Calculations on Y₃RuSb₆ (#57) with r2SCAN+rVV10 yield a crystallographic density Dx of 7.07 g/cm^3, an E_hull (compound itself excluded from the hull) of 118 meV per atom, an atomisation energy per atom of 4.46 eV atom⁻¹ and a N(EF) of 0.47 per eV per atom.